DFT results

Mo₂SeTe₃ (P3m1, #156), -1.5% biaxial strain in the (0001) plane | CHGNet 0.3.0+D3(BJ) (machine-learned potential) | strain energy per atom: 5.150 meV/atom | average in-plane stress (σxx + σyy)/2 (tensile > 0): -2.321 GPa
Pb₈Se₇Te (C2/m, #12), +2% biaxial strain in the (100) plane | PBEsol | strain energy per atom: 4.723 meV/atom | average in-plane stress (σxx + σyy)/2 (tensile > 0): 1.321 GPa
geikielite (MgTiO₃), +1% biaxial strain in the (0001) plane | rigid-ion Morse (force field) | strain energy per atom: 2.633 meV/atom | average in-plane stress (σxx + σyy)/2 (tensile > 0): 3.907 GPa
PbSiGe₂ (P-4m2, #115), -3% uniaxial strain along [110] | SevenNet-0 (machine-learned potential) (remark: doubtful: it relaxed to a cell whose proportions differ from the given one's by over 8%) | strain energy per atom: 1.687 meV/atom | uniaxial tensile stress (negative in compression): -0.653 GPa
SnSi₂O₆ (C2, #5), -2.4% biaxial strain in the (100) plane | rigid-ion Morse (force field) | strain energy per atom: 2.930 meV/atom | average in-plane stress (σxx + σyy)/2 (tensile > 0): -1.394 GPa
cadmoselite (CdSe), +3% uniaxial strain along [11-20], other dimensions held | LDA (remark: doubtful) | strain energy per atom: 5.370 meV/atom
In₄Te₂SeS, sheet, +0.75% uniaxial strain along a shortest lattice vector | PBE | strain energy per atom: 0.148 meV/atom | 2D uniaxial stress σ (positive in tension): 0.317 N/m
NaSbTe₂ (R-3m, #166), +2.4% uniaxial strain along [0001] | LDA | strain energy per atom: 1.614 meV/atom | uniaxial tensile stress (negative in compression): 0.778 GPa
TiTaSi₄ (Amm2, #38), +1.5% biaxial strain in the (001) plane, other dimensions held | MACE-MPA-0 (machine-learned potential) | strain energy per atom: 8.779 meV/atom | average in-plane stress (σxx + σyy)/2 (tensile > 0): 6.273 GPa
MnPt₆Ni₅ (P4/mmm, #123), -1% biaxial strain in the (001) plane | PET-OMat-S (machine-learned potential) | strain energy per atom: 2.828 meV/atom | average in-plane stress (σxx + σyy)/2 (tensile > 0): -3.580 GPa
Ge₃Si₁₃ (Pm, #6), -0.75% biaxial strain in the (001) plane | PET-OMat-S (machine-learned potential) | strain energy per atom: 1.448 meV/atom | average in-plane stress (σxx + σyy)/2 (tensile > 0): -1.500 GPa
In₄GaAlSb₆ (Cm, #8), +1% uniaxial strain along [100] | PBEsol | strain energy per atom: 0.446 meV/atom | uniaxial tensile stress (negative in compression): 0.456 GPa
Sn2Si4C3Ge3 (P3m1), +3.6% biaxial strain in the (0001) plane | rev-vdW-DF2 (remark: doubtful) | strain energy per atom: 23.25 meV/atom | average in-plane stress (σxx + σyy)/2 (tensile > 0): 6.081 GPa
KLaTi₂O₆ (Amm2, #38), +2% biaxial strain in the (001) plane, other dimensions held | vdW-DF-C09 | strain energy per atom: 13.12 meV/atom | average in-plane stress (σxx + σyy)/2 (tensile > 0): 8.302 GPa
ZrTi₂CrC₄ (C2/m, #12), +1% biaxial strain in the (001) plane | PET-OMat-S (machine-learned potential) | strain energy per atom: 3.004 meV/atom | average in-plane stress (σxx + σyy)/2 (tensile > 0): 4.526 GPa
Al4P3As (Cm), -1.2% uniaxial strain along [010] | GFN1-xTB (tight binding) | strain energy per atom: 0.955 meV/atom | uniaxial tensile stress (negative in compression): -1.204 GPa
Pt₃TeSe₅ (P3m1, #156), +3% biaxial strain in the (0001) plane | PBE+D3(BJ) | strain energy per atom: 19.87 meV/atom | average in-plane stress (σxx + σyy)/2 (tensile > 0): 5.154 GPa
cubic Ag₂O (Pn-3m, #224), +3.6% shear strain between [001] and [110] | PBEsol | strain energy per atom: -0.251 meV/atom | τ: -0.102 GPa
Mg₂SnSiO₆ (R3, #146), +1.5% biaxial strain in the (10-10) plane | rigid-ion Morse (force field) | strain energy per atom: 3.925 meV/atom | average in-plane stress (σxx + σyy)/2 (tensile > 0): 3.905 GPa
BaFeCoAs2 (I-4m2), +2% biaxial strain in the (001) plane, other dimensions held | PET-OMat-S (machine-learned potential) | strain energy per atom: 7.450 meV/atom | average in-plane stress (σxx + σyy)/2 (tensile > 0): 2.830 GPa
TiVCl6 (P-31m), +1.6% uniaxial strain along [0001] | PBE+D3(BJ) (remark: doubtful) | strain energy per atom: 1.308 meV/atom
Pb2GeSe3 (P-3m1), +2.4% shear strain between [0001] and [1-100] | LDA | strain energy per atom: 2.598 meV/atom | τ: 1.379 GPa
C₃Si₂ (R3m, #160), -2% biaxial strain in the (11-20) plane | MEAM (force field) | strain energy per atom: 4.951 meV/atom | average in-plane stress (σxx + σyy)/2 (tensile > 0): -10.05 GPa
HfTaNi₆ (P-6m2, #187), +2% biaxial strain in the (11-20) plane, other dimensions held | MACE-MPA-0 (machine-learned potential) | strain energy per atom: 13.99 meV/atom | average in-plane stress (σxx + σyy)/2 (tensile > 0): 8.499 GPa
Si₂GeSn (R3m, #160), +2.4% uniaxial strain along [1-100] | r2SCAN | strain energy per atom: 5.113 meV/atom | uniaxial tensile stress (negative in compression): 2.835 GPa
Hf2SnSiO8 (I-4m2), -1% biaxial strain in the (100) plane | SevenNet-l3i5 (machine-learned potential) | strain energy per atom: 3.393 meV/atom | average in-plane stress (σxx + σyy)/2 (tensile > 0): -4.541 GPa
Hf3ZrSi4S4 (I4mm), -1.6% biaxial strain in the (100) plane | PBE (remark: doubtful) | strain energy per atom: 8.130 meV/atom
TiCoCu₂ (P4mm, #99), +1.5% biaxial strain in the (001) plane | LDA (remark: doubtful: it includes the strain energy of another functional's geometry) | strain energy per atom: 12.13 meV/atom
ScInAl2N4 (I-4), -1% biaxial strain in the (001) plane | MACE-MPA-0 (machine-learned potential) | strain energy per atom: 1.333 meV/atom | average in-plane stress (σxx + σyy)/2 (tensile > 0): -1.740 GPa
cassiterite (SnO₂), +3.6% shear strain between [001] and [100] | rigid-ion Morse (force field) | strain energy per atom: 6.067 meV/atom | τ: 4.507 GPa
CoAg₂Cu (Pmm2, #25), +3% biaxial strain in the (001) plane | PET-OMat-S (machine-learned potential) | strain energy per atom: 11.47 meV/atom | average in-plane stress (σxx + σyy)/2 (tensile > 0): 4.010 GPa
FeNiGe₂ (Pmc2₁, #26), -0.75% biaxial strain in the (001) plane | PET-OMat-S (machine-learned potential) | strain energy per atom: 0.754 meV/atom | average in-plane stress (σxx + σyy)/2 (tensile > 0): -1.226 GPa